{"formula": "SrCd2P2 (strontium cadmium phosphide)", "sg": "P-3m1, no. 164", "xc": "r²SCAN", "clamped-ion permittivity ε_∞ computed with the r2SCAN functional": 9.64}
{"formula": "ScZrInN (scandium zirconium indium nitride)", "sg": "P63mc, no. 186", "xc": "r²SCAN", "root mean square Fermi velocity [10⁵ m/s]": 6.31, "intermediate-to-minimum plasma frequency ratio": 5.1}
{"formula": "Li7P2Cl", "sg": "R3m", "xc": "r²SCAN", "cell volume per atom [A^3/atom]": 17}
{"formula": "SnClF", "sg": "P4/nmm, no. 129", "xc": "r2SCAN+rVV10", "calculated Kane energy at the minimum direct band gap [eV]": 0.00}
{"formula": "InZrS2 (indium zirconium sulfide)", "sg": "P63/mmc, no. 194", "xc": "r²SCAN", "D_calc [g/cc]": 4.73, "decomposition energy ΔE_d (compound minus competing phases) [meV per atom]": 51, "E_coh [eV per atom]": 4.79, "D(E_F) [per eV per atom]": 0.52}
{"formula": "CsHS", "sg": "P4/nmm, no. 129", "xc": "r2SCAN+rVV10", "D_calc [g/cc]": 3.58, "decomposition energy ΔE_d (compound minus competing phases) [meV per atom]": 20, "E_coh [eV per atom]": 3.02}
{"formula": "NaICl4", "sg": "I4/mcm, no. 140", "xc": "HSE06", "calculated minimum direct energy gap [eV]": 3.21}
{"formula": "Pt2InSb (platinum indium antimonide)", "sg": "P-6m2, no. 187", "xc": "r²SCAN", "cell volume per atom [A^3/atom]": 20}